DFT results

crystal & system & method & remark & isotropic ⁶⁷Zn hyperfine coupling [MHz] & principal ⁶⁷Zn hyperfine value (smallest in size) [MHz] & principal ⁶⁷Zn hyperfine value (middle in size) [MHz] & principal ⁶⁷Zn hyperfine value (largest in size) [MHz] \\
\hline
amorphous In-Ga-Zn oxide (In:Ga:Zn = 1:1:2) & Zn atom (neighbours O at 1.88, 1.93 and 2.10 Å; H at 1.80 Å; nearest metal In at 2.75 Å; 1.8 Å from the defect) at an O vacancy holding one H (charge 0; as H on metal; the missing O was bonded to 3 In and 1 Zn; nearest metals Zn at 1.9 Å, In at 2.0 Å, In at 2.3 Å, In at 2.6 Å and Zn at 3.7 Å) & DFT (r2SCAN) & not checked against measurements; a learned potential made the glass; it may ionize in a larger cell; the isotropic part lacks core polarization; this form is never the stable one in HSE06 & 38.8 & 34.3 & 38.5 & 43.5 \\
amorphous mixed oxide of indium, gallium and zinc in the atomic proportions 1:3:2 & Zn atom (neighbours O at 1.90, 1.95 and 2.09 Å; nearest metal Zn at 2.82 Å; 1.38 Å from the defect) at an O vacancy with one H 3.6 Å away (charge 0; as H on metal; the missing O was bonded to 1 Ga and 3 Zn; the metals nearest to the vacant site are Zn at 1.4 Å, Ga at 1.8 Å, Ga at 3.2 Å, Zn at 3.4 Å and Ga at 3.6 Å) & DFT (r2SCAN) & not checked against measurements; a learned potential made the glass; the isotropic part lacks core polarization; this form is never the stable one in HSE06 & 152 & 144 & 146 & 166 \\